DFT results

| formula | case | theory | distance between W and its nearest neighbor Se in the -1 charge state [Å] | tungsten displacement from the lattice site in the -1 charge state [Å] |
|---|---|---|---|---|
| alpha-arsenic triselenide | W on the As site, 4e Wyckoff site, 3 Se neighbours, mean distance 2.43 Å | DD-RSH-CAM | 2.39 | 0.90 |